Calculated properties

| Formula | Space group | Case | Theory | Electron effective mass m* [mₑ] |
|---|---|---|---|---|
| ordered Ti0.5Zr0.5O2 | R-3m, rhombohedral | under 6 GPa pressure | LAK | 1.08 |